{"formula": "hydroxylated m-ZrO2(-111) with 4.5 × 10¹⁴ bridging OH/cm²", "case": "reaction Ru(tmm)(CO)3 → Ru(tmm)(CO)2* + CO (Ru(tmm)(CO)3 = tricarbonyl(trimethylenemethane)ruthenium) at a full inhibitor layer of aniline (bound by aniline + OH* → C6H6N* + H2O; 2.3 per nm²), in-plane cell area 1.33 nm², pressure of the gas 10 Pa", "xc": "transition-state theory on optB88-vdW//r²SCAN+rVV10", "remark": "not checked against measurements; with estimated vibrations", "log10 of the first-order rate constant for reaction of the adsorbed species, in s⁻¹, at 250 °C": -7.4}
{"formula": "B4 zinc oxide", "case": "magnesium substituting for zinc neighboring a zinc vacancy, charge 0, spin 1, about C1 symmetry, nucleus: O with 3 Zn at 2.00 to 2.01 Å, 3.66 Å from the atom with the most spin", "xc": "HSE06", "¹⁷O isotropic hyperfine coupling constant [MHz]": -27.3, "anisotropic ¹⁷O hyperfine coupling constant b (A∥ = a + 2b) [MHz]": -62.2, "nuclear quadrupole coupling constant of ¹⁷O [MHz]": -13.1, "η_Q": 0.00, "atomic spin population (Voronoi partitioning) [electrons]": 0.848, "atomic s spin population ρ_s (PAW sphere) [electrons]": 0.013}
{"formula": "the gas-phase reaction Zr(NEt2)4 → ZrH(NEt2)3 + EtN=CHMe", "xc": "PBE0-D3(BJ)", "remark": "not checked against measurements; the saddle lies below the separated products", "one-step activation enthalpy at 298 K [kJ/mol]": 165.3, "entropy of activation at 298 K and 1 bar (one step) [J/(mol K)]": -17}
{"formula": "gas-phase reaction Ru(EtCp)Et(CO)2 + H2 → Ru(EtCp)H(CO)2 + C2H6", "xc": "transition-state theory on PBE0-D3(BJ)", "remark": "not checked against measurements; oxidative addition wasn't searched", "decadic logarithm of the rate per molecule (s⁻¹) at T = 200 °C with 100 Pa of the co-reactant": -15.6, "decadic logarithm of the rate per molecule (s⁻¹) at T = 300 °C with 100 Pa of the co-reactant": -12.1, "decadic logarithm of the rate per molecule (s⁻¹) at T = 400 °C with 100 Pa of the co-reactant": -9.7}
{"formula": "SiI4* on Si-terminated PtSi(011) (setting with b < a < c)", "xc": "r²SCAN+rVV10//rev-vdW-DF2", "remark": "the same calculation in rev-vdW-DF2 missed its lab check on binding energies; a pose with a barely broken bond is lower; some starts fell apart, so it may be short-lived", "adsorption Gibbs free energy ΔG_ads(T, p) at T = 200 °C and p = 10 Pa, harmonic approximation [eV]": 0.55, "adsorption Gibbs free energy ΔG_ads(T, p) at T = 300 °C and p = 10 Pa, harmonic approximation [eV]": 0.82, "adsorption Gibbs free energy ΔG_ads(T, p) at T = 400 °C and p = 10 Pa, harmonic approximation [eV]": 1.07}
{"formula": "half-Heusler MgCuSn", "xc": "RPBE", "remark": "not checked against measurements", "ρλ at constant λ [×10⁻¹⁶ Ω m²]": 11.2}
{"formula": "clean molybdenum (110) surface", "case": "reaction Ru(C6H6)(chd) → Ru(C6H6)* + chd* (Ru(C6H6)(chd) = (benzene)(1,3-cyclohexadiene)ruthenium), simulation cell cross-section 1.12 nm²", "xc": "rev-vdW-DF2//r²SCAN+rVV10", "remark": "r2SCAN+rVV10 missed its lab check on barriers; from a constrained structure, not a true saddle", "transition-state energy referenced to the reactants at infinite separation [eV]": -3.69}
{"formula": "In on W's site in free-standing monolayer 2H-WS2", "xc": "r²SCAN+rVV10", "remark": "such values missed their lab check", "(0/+) CTL above the VBM [eV]": 0.05, "(0/+) CTL below the CBM [eV]": 1.93, "Fermi-level position of the +1/0 charge-state transition, with the vacuum level as zero [eV]": -5.91, "(-/0) CTL above the VBM [eV]": 1.18, "(-/0) CTL below the CBM [eV]": 0.79, "Fermi-level position of the 0/-1 charge-state transition, with the vacuum level as zero [eV]": -4.77}